Simulation summary

gas-phase abstraction SiH(N(CH3)2)3 + Cl → Si(N(CH3)2)3 + HCl by ωB97M-V//ωB97X-D3(BJ) -> Δ_rH(298 K) -30.3 kJ/mol, Gibbs free energy change for the reaction at 100 °C and 1 bar -45.7 kJ/mol, Gibbs free energy change for the reaction at 200 °C and 1 bar -49.6 kJ/mol, Gibbs free energy change for the reaction at 300 °C and 1 bar -53.4 kJ/mol, Gibbs free energy change for the reaction at 400 °C and 1 bar -57.0 kJ/mol
amorphous Ga-Zn mixed oxide with a molar Ga-to-Zn ratio of 1:5, O atom (bonded to 4 Zn; 2.37 Å from the defect) at interstitial H (charge +1; as a hydroxyl; nearest metals Zn at 2.3 Å, Zn at 2.3 Å, Zn at 2.5 Å, Zn at 2.6 Å and Zn at 2.6 Å) by HSE06 on r2SCAN geometries (remark: such values missed their lab check; a learned potential made the glass) -> oxygen-17 quadrupolar coupling C_Q 2.94 MHz
a shorted capacitor of wurtzite Al0.67Sc0.33N (0001) between Pt(111) electrodes, 8 cation planes thick, ordered alloy with zigzag chains of the rarer cation, fcc Pt strained to fit the film, abrupt single-domain model, with Ta in place of the metal of the electrode's first plane at its top interface, polarized toward the top interface by r2SCAN+rVV10 (remark: not checked against measurements) -> average out-of-plane polar cation–anion displacement in the bulk 0.50 Å
AlTa2C (P63/mmc), bismuth-for-carbon substitution (BiC) by DFT-r2SCAN -> Bi magnetic moment 0 μB, trace of the relaxation volume tensor 27.8 Å³, shortest bismuth-tantalum distance 2.55 Å, shortest bismuth-carbon distance 3.08 Å
monoclinic hafnium oxide (P21/c), yttrium–fluorine complex (YHf–FO), charge -1, spin 1/2, on the O site with 3 Hf at a mean 2.08 Å, about C1 symmetry, nucleus: F with 2 Hf at 2.16 to 2.22 Å, 1 Y at 2.24 Å and 1 O at 2.47 Å, part of the defect, 2.16 Å from the atom with the most spin by r2SCAN on HSE06 geometries -> atomic spin population (Voronoi partitioning) 0.009 electrons
non-crystalline In2O3, O atom (of a hydroxyl; neighbours In at 2.15 Å (which has 5 O), In at 2.17 Å (5 O); H at 0.974 Å; 0.97 Å from the defect) at interstitial H (charge -1; as a hydroxyl; nearest metals In at 2.6 Å, In at 2.7 Å, In at 2.9 Å, In at 3.2 Å and In at 3.2 Å) by LAK on r2SCAN geometries (remark: such values missed their lab check; a learned potential made the glass; metals trap two of the electrons, and in HSE06 such forms are almost never as stable as charge +1; includes a lasting rearrangement of the glass; the sign means little, as η is near 1) -> oxygen-17 quadrupolar coupling C_Q 6.16 MHz, electric field gradient asymmetry parameter 0.93
Hf on In's site near the interface of amorphous HfO2 on amorphous In2O3, 4.1 Å into the amorphous In2O3 from interface 1, at a site bonded to 6 O, Fermi level at the VBM of amorphous In2O3, against hcp Hf and tetragonal In by HISS (remark: one site in one model; a hybrid's energy for a metal is a doubtful reference; not checked against measurements) -> defect formation energy in charge state +1 -8.92 eV
a single Al adatom at a close-packed step of Ir(100) by transition-state theory on r2SCAN+rVV10 (remark: this method missed its lab check on barriers; the prefactor is assumed, and may be tenfold off) -> per-path rate constant for interlayer exchange down the step at 25 °C 8e-16 s⁻¹, per-path rate constant for interlayer exchange down the step at 100 °C 3.4e-10 s⁻¹, per-path rate constant for interlayer exchange down the step at 250 °C 0.00088 s⁻¹, per-path rate constant for interlayer exchange down the step at 400 °C 3.2 s⁻¹